Computed values

At the r2SCAN+rVV10 level, ZnHg3S2Te2 in R3m shows a formation energy from the elements of -0.27 eV atom⁻¹.